compound  system  method  remark  result
a shorted capacitor of polar (Pca21) Hf0.5Zr0.5O2 (001) between Mo(110) electrodes  8 cation planes thick, ordered alloy, bcc Mo strained to fit the film, abrupt single-domain model, polarization counted from cubic fluorite, with 1 O removed for each outermost cation at its top interface, at the top electrode  LDA on r2SCAN+rVV10 geometries  the same calculation in r2SCAN+rVV10 missed its lab check; includes any change in the interface's bonding  change in electron Schottky barrier height on polarization reversal (P away from minus toward the electrode) 0.78 eV
shorted FeCAP made of (111)-oriented Pca21 Hf₀.₅Zr₀.₅O₂ and Ru(0001) electrodes  10 cation planes thick, ordered alloy, hcp Ru strained to fit the film, abrupt single-domain model, polarization counted from cubic fluorite  TASK on r2SCAN+rVV10 geometries  the same calculation in r2SCAN+rVV10 missed its lab check; includes any change in the interface's bonding  change in electron Schottky barrier height on polarization reversal (P away from minus toward the electrode) -0.25 eV
a shorted capacitor of tetragonal (P4mm) PbTiO3 (001) between Pt(001) electrodes  13 cation planes thick, ending in TiO2, fcc Pt strained to fit the film, abrupt single-domain model  r2SCAN+rVV10  this method missed its lab check; a band edge is near the Fermi level in r2SCAN+rVV10, so carriers may spill into the film; includes any change in the interface's bonding  change in electron Schottky barrier height on polarization reversal (P away from minus toward the electrode) 0.53 eV; electron barrier change ΔΦ_n upon switching, scaled to the thick-film limit (polarization away from the electrode minus toward it) 0.60 eV; effective charge-screening length l_eff 0.029 Å
shorted FeCAP made of (001)-oriented Pca21 Hf₀.₅Zr₀.₅O₂ and W(110) electrodes  8 cation planes thick, ordered alloy, bcc W strained to fit the film, abrupt single-domain model, polarization counted from cubic fluorite, with W in place of all the outermost cations and 1 O added for each outermost cation at its top interface, at the bottom electrode  LDA on r2SCAN+rVV10 geometries  the same calculation in r2SCAN+rVV10 missed its lab check; includes any change in the interface's bonding  change in electron Schottky barrier height on polarization reversal (P away from minus toward the electrode) -0.39 eV